Crystal, System, Functional, Remark, Result
a-HfO2 with an OH site density of 6.7 sites/nm², "H2O adsorbed on a full inhibitor layer of octylphosphonic acid (bound by OctPO3H2 + OH* → PC8H17O3* + H* + H2O; 5.0 per nm²), 1.19 nm² cell, gas at 10 Pa", transition-state theory on HSE06-D3(BJ)//r²SCAN+rVV10, r2SCAN+rVV10 missed its lab check on layers' densities and losses; one patch of a glass that a learned potential made, "log10 of the equilibrium fractional coverage by the intact molecule, ignoring reactions (250 °C) -11.1"
clean TiN(100), "tris(methylcyclopentadienyl)yttrium adsorbed on a full inhibitor layer of aniline (bound by aniline → C6H6N* + ½ H2; 4.5 per nm²), less one molecule per cell,, 1.78 nm² cell, gas at 10 Pa", transition-state theory on rev-vdW-DF2//r²SCAN+rVV10, not checked against measurements; with estimated vibrations, "log10 of the equilibrium fractional coverage by the intact molecule, ignoring reactions (250 °C) -8.8"
a-SiO2 with an OH site density of 4.1 sites/nm², "MoCl5 adsorbed on a full inhibitor layer of octylphosphonic acid (bound by OctPO3H2 + OH* → PC8H18O3* + H2O; 4.1 per nm²), less one molecule per cell,, 1.45 nm² cell, gas at 10 Pa", transition-state theory on optB88-vdW//r²SCAN+rVV10, not checked against measurements; one patch of a glass that a learned potential made; the reference layer relaxed to a lower form; the slab has a lower form; with estimated vibrations, "log10 of the equilibrium fractional coverage by the intact molecule, ignoring reactions (400 °C) -6.6"
"Mo (110), bare", "MoF6 adsorbed on a full inhibitor layer of acetylacetone (enol) (bound by Hacac → C5H7O2* + ½ H2; 3.3 per nm²), 1.54 nm² cell, gas at 10 Pa", transition-state theory on optB88-vdW//r²SCAN+rVV10, "not checked against measurements; each molecule is taken to wait as the bound ion; the adsorbed precursor is ionized, so this holds only at about one per cell; with estimated vibrations", "log10 of the equilibrium fractional coverage by the intact molecule, ignoring reactions (400 °C) -0.5"